Computed values

## Mn2Fe (C2/m)
SOGGA results
remark: doubtful: it includes the strain energy of another functional's geometry
energy of formation: -0.06 eV per atom